When an O atom (bonded to 2 In and 1 Zn; to 2 In and 2 Zn without the defect; 3.19 Å from the defect) at interstitial H (charge -1; as H on metal; nearest metals Zn at 1.6 Å, In at 1.8 Å, Zn at 3.0 Å, Ga at 3.2 Å and In at 3.3 Å) in amorphous InGaZnO4 (cooled at 270 K/ps) is calculated with HSE06 on r2SCAN geometries (remark: such values missed their lab check; a learned potential made the glass; usually not the lowest form at this charge; includes a lasting rearrangement of the glass), the ¹⁷O quadrupole coupling C_Q (eQV_zz/h) is 4.42 MHz.
When an O atom (bonded to 3 In and 1 Zn; 2.80 Å from the defect) at interstitial H (charge -1; as a hydroxyl; nearest metals Zn at 2.6 Å, In at 2.7 Å, In at 2.7 Å, In at 2.8 Å and Zn at 3.0 Å) in In-Ga-Zn oxide (amorphous, 2:1:2 metal atomic ratio) is calculated with LAK on r2SCAN geometries (remark: such values missed their lab check; a learned potential made the glass; metals trap two of the electrons, and in HSE06 such forms are almost never as stable as charge +1; includes a lasting rearrangement of the glass), the ¹⁷O quadrupole coupling C_Q (eQV_zz/h) is 2.64 MHz.
When an O atom (bonded to 2 Ga and 1 Zn; 3.85 Å from the defect) at an O vacancy holding two H (charge +2; as one H on metal and a hydroxyl; the missing O was bonded to 3 Ga; nearest metals Ga at 1.6 Å, Ga at 2.0 Å, Ga at 2.3 Å, Zn at 3.1 Å and Ga at 3.2 Å) in amorphous Ga-Zn oxide (Ga:Zn = 2:1) is calculated with DFT-r2SCAN (remark: such values missed their lab check; a learned potential made the glass), the ¹⁷O quadrupole coupling C_Q (eQV_zz/h) is 4.74 MHz and the asymmetry η_Q of the quadrupole coupling tensor is 0.28.
We ran HSE06 on r2SCAN geometries on an O atom (bonded to 4 In; 3.82 Å from the defect) at interstitial H (charge +1; as a hydroxyl; nearest metals In at 2.6 Å, Zn at 2.6 Å, In at 2.7 Å, In at 3.1 Å and In at 3.2 Å) in amorphous oxide of In and Zn in the atomic ratio 2:1 (remark: such values missed their lab check; a learned potential made the glass; includes a lasting rearrangement of the glass; the sign means little, as η is near 1) and found that its ¹⁷O quadrupole coupling C_Q (eQV_zz/h) is -2.25 MHz.
We ran LAK on r2SCAN geometries on an O atom (bonded to 1 In and 3 Ga; 2.67 Å from the defect) at interstitial H (charge +1; as a hydroxyl; nearest metals Ga at 2.4 Å, Ga at 2.5 Å, In at 2.5 Å, In at 2.6 Å and Ga at 3.1 Å) in amorphous oxide of In and Ga in the atomic ratio 1:1 (remark: such values missed their lab check; a learned potential made the glass) and found that its ¹⁷O quadrupole coupling C_Q (eQV_zz/h) is 2.21 MHz.
We ran r2SCAN with semicore states on an O atom (bonded to 2 In and 2 Ga at 1.91 to 2.26 Å) in amorphous oxide of In and Ga in the atomic ratio 2:1 (defect-free, quenched sample 1) (remark: such values missed their lab check; a learned potential made the glass) and found that its ¹⁷O quadrupole coupling C_Q (eQV_zz/h) is 2.35 MHz.
We ran DFT-r2SCAN on an O atom (bonded to 3 In and 1 Zn; 3.70 Å from the defect) at an O vacancy (charge +2; the missing O was bonded to 1 In and 3 Zn; nearest metals Zn at 2.0 Å, Zn at 2.3 Å, In at 2.6 Å, Zn at 2.7 Å and Zn at 3.3 Å) in amorphous oxide of In and Zn in the atomic ratio 1:3 (remark: such values missed their lab check; a learned potential made the glass) and found that its ¹⁷O quadrupole coupling C_Q (eQV_zz/h) is 2.56 MHz and its asymmetry η_Q of the quadrupole coupling tensor is 0.39.
When an O atom (bonded to 3 In; 2.75 Å from the defect) at interstitial H (charge +1; as a hydroxyl; nearest metals In at 2.7 Å, In at 2.7 Å, In at 2.7 Å, In at 2.8 Å and In at 2.9 Å) in In2O3 (amorphous) is calculated with DFT-r2SCAN (remark: such values missed their lab check; a learned potential made the glass), the ¹⁷O quadrupole coupling C_Q (eQV_zz/h) is 2.39 MHz and the asymmetry η_Q of the quadrupole coupling tensor is 0.57.
When an O atom (bonded to 3 In and 1 Ga; 3.00 Å from the defect) at an O vacancy (charge +2; the missing O was bonded to 2 In and 1 Ga; nearest metals In at 2.3 Å, In at 2.3 Å, Ga at 2.4 Å, Zn at 2.6 Å and Zn at 3.4 Å) in In-Ga-Zn oxide (amorphous, 4:2:3 metal atomic ratio) is calculated with LAK on r2SCAN geometries (remark: such values missed their lab check; a learned potential made the glass), the ¹⁷O quadrupole coupling C_Q (eQV_zz/h) is 2.28 MHz.
We ran DFT-r2SCAN on an O atom (bonded to 2 Ga and 2 Zn; 3.05 Å from the defect) at an O vacancy holding one H (charge +1; as H on metal; the missing O was bonded to 1 In and 2 Zn; nearest metals Zn at 1.8 Å, In at 2.0 Å, Zn at 2.8 Å, Zn at 2.9 Å and Zn at 3.0 Å) in amorphous In-Ga-Zn oxide (In:Ga:Zn = 1:1:2) (remark: such values missed their lab check; a learned potential made the glass) and found that its ¹⁷O quadrupole coupling C_Q (eQV_zz/h) is 2.90 MHz and its asymmetry η_Q of the quadrupole coupling tensor is 0.42.
When an O atom (bonded to 1 In, 1 Ga and 1 Zn; to 1 In and 2 Ga without the defect; 1.71 Å from the defect) at interstitial H (charge +1; as a hydroxyl; nearest metals Ga at 2.4 Å, In at 2.6 Å, In at 2.9 Å, Zn at 3.0 Å and Ga at 3.1 Å) in In-Ga-Zn oxide (amorphous, 2:3:1 metal atomic ratio) is calculated with DFT-r2SCAN (remark: such values missed their lab check; a learned potential made the glass; includes a lasting rearrangement of the glass), the ¹⁷O quadrupole coupling C_Q (eQV_zz/h) is 3.32 MHz and the asymmetry η_Q of the quadrupole coupling tensor is 0.72.
We ran DFT-r2SCAN on an O atom (bonded to 1 In, 1 Ga and 1 Zn; 2.88 Å from the defect) at an O vacancy (charge 0; the missing O was bonded to 2 In and 1 Ga; nearest metals Ga at 1.6 Å, In at 1.7 Å, In at 2.2 Å, Zn at 3.8 Å and In at 3.9 Å) in In-Ga-Zn oxide (amorphous, 2:1:1 metal atomic ratio) (remark: such values missed their lab check; a learned potential made the glass) and found that its ¹⁷O quadrupole coupling C_Q (eQV_zz/h) is 4.46 MHz and its asymmetry η_Q of the quadrupole coupling tensor is 0.58.
We ran LAK on r2SCAN geometries on an O atom (neighbours Ga at 1.87 Å (which has 3 O), In at 2.06 Å (5 O), In at 2.15 Å (6 O); 3.54 Å from the defect) at an O vacancy holding one H (charge -1; as H on metal; the missing O was bonded to 2 In, 1 Ga and 1 Zn; nearest metals Ga at 1.9 Å, Zn at 1.9 Å, In at 2.1 Å, In at 2.3 Å and In at 3.7 Å) in In-Ga-Zn oxide (amorphous, 3:1:2 metal atomic ratio) (remark: such values missed their lab check; a learned potential made the glass; metals trap two of the electrons, and in HSE06 such forms are almost never as stable as charge +1) and found that its ¹⁷O quadrupole coupling C_Q (eQV_zz/h) is 5.01 MHz and its asymmetry η_Q of the quadrupole coupling tensor is 0.37.
We ran LAK on r2SCAN geometries on an O atom (bonded to 3 Ga; 2.50 Å from the defect) at interstitial H (charge -1; as H on metal; nearest metals Ga at 1.6 Å, Ga at 2.2 Å, Ga at 2.5 Å, Ga at 2.6 Å and Ga at 3.2 Å) in Ga2O3 (amorphous) (remark: such values missed their lab check; a learned potential made the glass; usually not the lowest form at this charge; includes a lasting rearrangement of the glass) and found that its ¹⁷O quadrupole coupling C_Q (eQV_zz/h) is 5.48 MHz.
When an O atom (bonded to 2 In and 2 Zn; 3.28 Å from the defect) at an O vacancy (charge +2; the missing O was bonded to 2 In and 2 Zn; nearest metals Zn at 2.3 Å, In at 2.5 Å, In at 2.7 Å, Zn at 3.1 Å and Zn at 3.2 Å) in amorphous oxide of In and Zn in the atomic ratio 1:1 is calculated with HSE06 on r2SCAN geometries (remark: such values missed their lab check; a learned potential made the glass), the ¹⁷O quadrupole coupling C_Q (eQV_zz/h) is 1.88 MHz.
When an O atom (bonded to 2 Ga and 1 Zn; 2.72 Å from the defect) at an O vacancy holding two H (charge +2; as one H on metal and a hydroxyl; the missing O was bonded to 1 Ga and 3 Zn; nearest metals Ga at 1.9 Å, Zn at 1.9 Å, Zn at 2.1 Å, Zn at 2.8 Å and Zn at 3.3 Å) in amorphous oxide of Ga and Zn in the atomic ratio 1:2 is calculated with HSE06 on r2SCAN geometries (remark: such values missed their lab check; a learned potential made the glass), the ¹⁷O quadrupole coupling C_Q (eQV_zz/h) is 5.13 MHz.